Calculated properties

crystal	symmetry	method	remark	result
Rb3Li2VF9	C2/m, #12	r2SCAN+U	-	shortest Li–F bond length 1.83 Å; shortest V–F bond length 1.84 Å; shortest Rb–F bond length 2.87 Å
HfZrTiNi2Pd2As4	Pm	r²SCAN	-	electronic density of states at the Fermi level N(E_F) 0.16 per eV per atom
Ag3Bi3TiSe8	R-3m, #166	r2SCAN+rVV10	-	Pugh's ratio B/G 2.62; P-wave velocity V_P 3.49 km s⁻¹; sound velocity v_T (shear mode) 1.75 km s⁻¹; average sound velocity 1.97 km s⁻¹; Debye characteristic temperature 200 K; κ_L,min 0.45 W/(m K)
Ni5Zn	P-62m, #189	r²SCAN	-	avg. Bader vol. (Ni) 10.9 Å³; avg. Bader vol. (Zn) 10.4 Å³
Cs4RbPu3O12	I4/mmm, #139	r2SCAN+U	-	energy above the convex hull 8 meV atom⁻¹; ρ_calc 6.99 g/cm³
SnO	Pca21	r2SCAN+rVV10	-	⟨q_Bader⟩(Sn) 1.33 e; ⟨q_Bader⟩(O) -1.33 e
Ti2In2C	R-3m, #166	r²SCAN	-	ρλ figure of merit along the worst transport axis 64.2 ×10⁻¹⁶ Ω m²
Y2NiZn16	R3m	r²SCAN	-	V/N 15.2 Å^3/atom
Au2BiSb	R-3m, #166	r2SCAN+rVV10	-	ε_2^inter(0.5 eV) 127; ε_2^inter(0.75 eV) 38; ε_2^inter(1 eV) 25; ε_2^inter(1.25 eV) 28; ε_2^inter(1.5 eV) 27; ε_2^inter(2 eV) 25
TiCuSi2	P4/nmm, #129	r²SCAN	-	ε_2^inter(0.5 eV) 40; ε_2^inter(0.75 eV) 23; ε_2^inter(1 eV) 27; ε_2^inter(1.25 eV) 21; ε_2^inter(1.5 eV) 26; ε_2^inter(2 eV) 24
SrCa2Ge6	P6/mmm, #191	r²SCAN	-	V_zz at the Sr nucleus 0.61 ×10²¹ V/m²; η of the EFG at Sr 0.00; modulus of the strontium nuclear quadrupole coupling e²Qq/h 4.48 MHz; highest zero-field quadrupole resonance frequency of the Sr nuclei 0.746 MHz; V_zz at the Ca nucleus -0.26 ×10²¹ V/m²; η of the EFG at Ca 0.00
SrNiSb	C2/m	r2SCAN+rVV10	-	rigidity modulus 22.0 GPa; Young's modulus 57.7 GPa; Poisson's coefficient ν 0.31; ρ_calc 5.92 g/cm³; bulk modulus −V(∂P/∂V) 49.3 GPa; universal anisotropic index 1.6
KP2HS6	C2/c, #15	r2SCAN+rVV10	-	shortest H–S bond length 1.65 Å; shortest P–S bond length 1.96 Å; shortest K–S bond length 3.26 Å
alpha-PtO2	P63mc, #186	r2SCAN+rVV10	-	C11 391 GPa; C12 117 GPa; C13 37.2 GPa; C33 60.0 GPa; C44 21.5 GPa
Sn(NH3)2F4	P21/c, #14	r2SCAN+rVV10	-	Pugh's ratio B/G 2.24; P-wave velocity V_P 3.65 km s⁻¹; sound velocity v_T (shear mode) 1.93 km s⁻¹; average sound velocity 2.16 km s⁻¹; Debye characteristic temperature 309 K; κ_L,min 0.96 W/(m K)
CoInTiSe3	P21/m, #11	r2SCAN shifted to the HSE06 gap	-	refractive index n (λ → ∞) 3.72; electronic contribution to the dielectric constant 13.8; optical constant n at 589 nm 3.81; birefringence Δn at long wavelengths 0.444; double refraction for 589 nm light 0.301; direct-transition absorption onset at α = 1 × 10⁴ cm⁻¹ 1.04 eV
Sc4AgAl12	Im-3m	r²SCAN	-	ε_2^inter(3 eV) 20; ε_2^inter(5 eV) 9.6
Na3Pa2PuTe6	C2/m, #12	r2SCAN+rVV10	-	Te 5s orbital occupancy per atom 1.6; tellurium 5s band centre (filled states only, valence band top at zero) -11.48 eV; Te 5p orbital occupancy per atom 4.5; tellurium 5p band centre (filled states only, valence band top at zero) -3.11 eV
TiGaAl	I41/amd	r²SCAN	metallic, and in good metals electrons carry most of the heat	Pugh's ratio B/G 1.41; P-wave velocity V_P 6.65 km s⁻¹; sound velocity v_T (shear mode) 4.02 km s⁻¹; average sound velocity 4.44 km s⁻¹; Debye characteristic temperature 530 K; κ_L,min 1.3 W/(m K)
C7H8AgN5O3	P-1, #2	HSE06	-	calculated band gap 3.31 eV
Sc3OsC3	Cmcm, #63	r²SCAN	-	partial DOS of Sc 3d states at E_F per eV and Sc atom 0.64; partial DOS of Os 5d states at E_F per eV and Os atom 0.72; partial DOS of C 2p states at E_F per eV and C atom 0.23
Sc7Ga3N2	Cmmm, #65	r²SCAN	-	V_zz at the N nucleus -1.16 ×10²¹ V/m²; η of the EFG at N 0.50; modulus of the nitrogen nuclear quadrupole coupling e²Qq/h 0.573 MHz; highest zero-field quadrupole resonance frequency of the N nuclei 0.501 MHz
Ca3HfZr2As6	C2/m, #12	r²SCAN	-	N(E_F) with SOC 0.12 per eV per atom
SrCuCrS3	P21/m, #11	HSE06	-	calculated minimum vertical gap between the valence and conduction bands 1.48 eV